Computed values

When an H atom (neighbours In at 1.82 Å (which has 4 O), In at 2.17 Å (6 O); nearest O at 2.62 and 2.66 Å) at interstitial H (charge -1; as H on metal; nearest metals In at 1.8 Å, In at 2.2 Å, Ga at 2.6 Å, In at 2.8 Å and In at 3.4 Å) in amorphous In-Ga-Zn-O (In:Ga:Zn = 3:1:1) is calculated with DFT-r2SCAN (remark: such values missed their lab check, which had only other elements; a learned potential made the glass; usually not the lowest form at this charge; includes a lasting rearrangement of the glass), the ²H quadrupole coupling C_Q (eQV_zz/h) is 0.059 MHz and the η_Q is 0.04. When the step in which adsorbed CH3NC(CH3)(O)NCH3 and adsorbed O react to give adsorbed CH3NC(CH3)(O)NCH2 and adsorbed OH on Co(0001) is calculated with r2SCAN+rVV10//rev-vdW-DF2 (remark: the same calculation in rev-vdW-DF2 missed its lab check), the transition-state energy relative to the separately adsorbed reactants is 1.13 eV. When an arsenic interstitial defect in Mg1 O1 (space group Fm-3m, cubic) (BTE-RTA, T = 300 K, q = +3, n_def = 1e20 cm⁻³, carrier-phonon scattering not included) is calculated with r2SCAN + T-matrix and Boltzmann transport (remark: this method missed its lab check on dopants that give free carriers; the defect's scattering is probably a little low), the frequency below which phonons carry 50% of the heat is 5.5 THz and the Λ_ph at 50% cumulative κ_ph is 19 nm. We ran rev-vdW-DF2 on one silver atom adsorbed on a graphene sheet (adsorption only, no surface reaction) (remark: the same calculation in r2SCAN+rVV10 missed its lab check) and found that its E_bind vs. free atom (> 0 if bound) is 0.18 eV. We ran DD-r2SCAN on a nitrogen-on-silicon antisite defect in β-Si3N4 (total spin moment of 0 μB in the -1 charge state and 1 μB in the -2 charge state) (remark: such values missed their lab check) and found that its emission linewidth at 0 K for electron capture by the -1 charge state is 0.68 eV and its emission linewidth at 0 K for hole capture by the -2 charge state is 0.72 eV. We ran PBEsol ΔSCF on r2SCAN+rVV10 geometries on a C atom (bonded to N and 2 C; one of 2 alike) of intact adsorbed benzotriazole on Si(100)-p(2×2) (clean, buckled dimers) (at a coverage of 0.85/nm²) (remark: not checked against measurements; less sure, as electrons probably drifted into a level that the hole pulls down) and found that its core-level C 1s binding-energy shift (relative to C bonded to N and 2 C in gaseous benzotriazole, 1.38, 1.40 and 1.41 Å from its heavy neighbours) is -0.25 eV. When diffusion of the pair of substitutional S and a vacancy on Rh sites along the Σ3 (111)[1-10] symmetric tilt grain boundary in CsCl-type RhAl is calculated with RPBE (remark: not checked against measurements; a path might leave an antisite behind), the migration barrier along [1-10] is 1.57 eV, the migration barrier along [11-2] is 1.57 eV, the lowest-direction migration energy relative to bulk is -1.51 eV and the migration barrier in the easiest direction minus the bulk's, plus the segregation energy is -3.25 eV. We ran transition-state theory on r2SCAN+rVV10 on MoOCl4 adsorbed on Ru(0001) surface covered by a quarter monolayer of oxygen on hcp sites in a (2×2) pattern (1.01 nm² surface unit cell, gas-phase pressure of 10 Pa) (remark: not checked against measurements) and found that its log10(equilibrium coverage) of the molecularly adsorbed species at 250 °C, as a fraction of sites and with reactions neglected is 0.0. We ran HSE06 ΔSCF on r2SCAN+rVV10 geometries on a Si atom (in a molecule with no bond to the surface; bonded to 4 O) of intact adsorbed Si(OEt)4 on α-cristobalite SiO2 (101) with silanol number α_OH = 4.9 nm⁻² (single silanols) (at a coverage of 0.61/nm²) (remark: its lab check passed, but had no case like this) and found that its binding energy E_b of the silicon 2p3/2 level with respect to the vacuum level of the surface without adsorbates (calibrated to one measured line) is 108.43 eV and its ΔBE(Si 2p3/2) vs. the substrate peak is -0.26 eV. We ran DFT-r2SCAN on Si substituting for Cu at the metastable form of the coincidence interface of Al-terminated θ-CuAl2(001) with Ta-terminated WC-type TaN(0001) (most stable site, one solute atom per 1.08 nm², matched at 3:15 surface cells, rotated by 15°, TaN strained by 0.1% and -3.7%) (remark: an idealized interface, with no sites tried inside the TaN; the clean interface may be only metastable) and found that its shortest Si-Cu distance from the solute is 2.27 Å, its shortest Si-Ta distance from the solute is 2.62 Å, its shortest Si-Al distance from the solute is 2.66 Å and its silicon solute atomic volume from Voronoi analysis is 15.4 Å3. We ran r2SCAN+rVV10 on adsorbed Bi cluster of size n = 5 on Ta(110) (lowest-lying isomer found, unreacted with the support) (remark: this method missed its lab check; a larger cell may hold a lower, longer shape) and found that its −E_form per atom of the adsorbed cluster, relative to isolated adatoms (positive = stable) is 0.04 eV, its E_detach (one atom to an isolated adatom) is -0.03 eV, its average binding energy per atom of the supported cluster, free-atom reference (positive = bound) is 4.28 eV and its energy to split into supported clusters of 3 and 2 atoms is -0.02 eV. We ran one-shot HSE06 on r2SCAN+rVV10 orbitals and geometries on a free-standing (100) film of 8 cation layers cut from tetragonal (P42/nmc) ZrO2 (indexed on a 3.6 × 3.6 × 5.2 Å cell, with 1 H2O taken up on each face per 37 Å² cell) (remark: the same calculation in r2SCAN+rVV10 missed its lab check; it may have no barrier to the lower form; only metastable) and found that its surface energy σ (mean of both faces, relative to the crystal and free H2O at 0 K) is 0.68 J m⁻². When the isolated neutral Sc–Sn diatomic system (CM-frame energies, classical scattering off the repulsive wall of the lowest electronic state found) is calculated with scalar-relativistic LDA (remark: not checked against measurements), the momentum-transport cross section for collisions at 100 eV is 4.57 Å², the momentum-transport cross section for collisions at 300 eV is 2.73 Å², the momentum-transport cross section for collisions at 1000 eV is 1.42 Å² and the momentum-transport cross section for collisions at 3000 eV is 0.719 Å². When rhodium on the gallium site in Ga1 In1 O4 Zn1 (space group R3m, rhombohedral) is calculated with DD-RSH-CAM, the nearest-neighbour Rh–O distance, charge state +2 is 1.84 Å, the off-centre displacement of the Rh atom at charge +2 is 0.01 Å, the nearest-neighbour Rh–O distance, charge state +1 is 1.91 Å, the off-centre displacement of the Rh atom at charge +1 is 0.07 Å, the nearest-neighbour Rh–O distance, charge state 0 is 1.97 Å and the off-centre displacement of the Rh atom at charge 0 is 0.03 Å. We ran PBE0-D3(BJ) on gaseous NiCl2(NH3) and found that its R(Ni-Cl), central atom-ligand is 2.124 Å, its R(Ni-N), central atom-ligand is 2.024 Å, its intrinsic atomic orbital partial charge on the central nickel is 1.15 e and its q_Bader(Ni), central atom is 1.09 e. We ran PBEsol + Landauer transport on Si at the Σ11 (332)[1-10] symmetric tilt grain boundary in bcc Mo (substituting for Mo, 1.07 solute atoms per nm²) (remark: the same calculation in r2SCAN missed its lab check on pure metals' clean boundaries; may not be converged) and found that its segregation-induced change in GB specific resistance is -0.072 fΩ m², its resistance–area product (RA) is 0.813 fΩ m², its R̄ is 50.4 % and its conductance per area from the Landauer formula is 0.6192 ×10¹⁵ S/m².